Simulation summary

We ran MACE-MPA-0 (machine-learned potential) on the (100) surface of SrIn5 (space group Cmmm) (9.4 Å film) and found that its surface energy is 0.4 J m-2.

When a (10-11) film of PtAg2 intermetallic (about 11 Å thick ({511} on the underlying cubic axes), with Au for the outermost Ag) is calculated with rev-vdW-DF2, the vacuum work function is 5.5 eV.

When Sc3FeGa3Sn2 intermetallic (space group P-62m, #189) is calculated with r2SCAN, the density of electronic states g(E) within roughly 0.2 eV on either side of the Fermi level is 0.190 states/eV per atom.

We ran PBEsol on the (11-20) surface of CaAlAsO (space group P63mc) (9.7 Å film) and found that its electron affinity is 2.6 eV.

We ran PET-OMat-S (machine-learned potential) on Al12Co2Ni intermetallic (space group C2/m, #12) and found that its bulk elastic modulus is 98 GPa.

We ran HSE06 on Cd5Zn2S4Se3 (space group R3m, #160) and found that its calculated largest E_g near the Fermi energy is 1.562 eV and its calculated ε(lowest unoccupied) − ε(highest occupied) is 1.562 eV.

When a neutral gallium-on-phosphorus antisite defect (next to 4 Ga) in InGa2Al3P6 (indium gallium aluminum phosphide) (space group P3m1, #156) (48-atom cell) is calculated with r2SCAN (remark: doubtful), the net spin magnetisation per cell is 0.184 Bohr magnetons and the largest local spin magnetic moment μ_spin is 0.023 Bohr magnetons.

We ran HSE06 on YScS3 (yttrium scandium sulfide) (space group Cmcm, #63) and found that its median energy of optical excitations is 5.929 eV.

We ran PBEsol on a neutral N interstitial in Al (space group Fm-3m) (27-atom cell, from the pure elements) (remark: doubtful) and found that its defect formation energy is -1.1 eV.

When SnSb3Te6 (space group Cm) is calculated with HISS, the calculated E_g is 0.0 eV.

We ran HISS on a neutral chlorine monovacancy (4-fold site) in Sc4BBrCl4 (space group C2/m, #12) (30-atom cell) and found that its density of electronic states g(E) within roughly 0.4 eV on either side of the Fermi level is 0.289 states/eV per atom.

We ran SOGGA on a (100) slab of Au2Al intermetallic (space group Pnma, #62) (13.6 Å film) (remark: doubtful) and found that its density of electronic states g(E) within roughly 0.2 eV on either side of the Fermi level is 0.275 states/eV per atom.